Calculated properties

| Crystal | Space group | Case | Theory | Remark | ΔE_sub [eV] |
|---|---|---|---|---|---|
| tetragonal germanium(IV) sulfide | I-42d | point defect In_Ge, 1 in 16 | LAK | doubtful: it includes the strain energy of another functional's geometry | 0.7 |
| triclinic bismuth tetratitanate | P-1 | point defect P_O (site 5 of 6), 1 in 22 | GGA-PBEsol | - | 6.7 |
| hexagonal niobium(IV) selenide | P6_3/mmc | point defect Ir_Nb (site 2 of 2), 1 in 12 | rVV10 | doubtful | 1.9 |
| cubic FeTiBa2O6 | Fm-3m | vanadium-for-Ti substitution, 1 in 4 | GGA-PBEsol | doubtful | 1.7 |
| trigonal Sn3Cu2Au | P-3m1 | point defect Al_Sn (site 2 of 3), 1 in 18 | r²SCAN | - | -0.2 |
| triclinic Hg3Cd3MgS7 | P1 | point defect Al_Hg (site 1 of 3), 1 in 6 | LDA | doubtful: it includes the strain energy of another functional's geometry | -1.3 |
| Zr2Si | I4/mcm | Ru substituting for Si, 1 in 8 | GGA-PBEsol | - | 1.9 |
| tetragonal Sn2Ru | I4/mcm | point defect Mg_Sn, 1 in 16 | r2SCAN+SOC | doubtful: it includes the strain energy of another functional's geometry | -0.1 |
| rhombohedral GST427 | - | point defect Cl_Te (site 4 of 4), 1 in 28 | rVV10 | doubtful | -0.6 |
| CdZn3Si2O8 | Imm2 | Ge substituting for Si, 1 in 4 | HSE | doubtful: it includes the strain energy of another functional's geometry | 2.8 |
| orthorhombic Pt3MnSr2Si4 | C222 | point defect Cu_Pt (4-fold site), 1 in 9 | r2SCAN+rVV10 | - | 1.6 |
| orthorhombic Al3Pt2Ir | Fmmm | point defect Zn_Al (next to 4 Al, 2 Ir and 6 Pt), 1 in 12 | r²SCAN | - | 0.8 |
| MgCd3Se3Te | P3m1 | Br substituting for Se (site 3 of 3), 1 in 12 | PET-OMAD-S (machine-learned potential) | - | 0.2 |
| tetragonal ZnPt6Sc | P4/mmm | point defect Ag_Zn, 1 in 4 | vdW-DF-C09 | doubtful: it includes the strain energy of another functional's geometry | 1.7 |
| Ba2PtPd3Ga4 | C222 | Si substituting for Ga (site 2 of 3), 1 in 12 | GGA-PBEsol | - | 0.0 |
| L21 GaCo2Fe | - | point defect Ir_Ga, 1 in 8 | r2SCAN+rVV10 | - | 0.7 |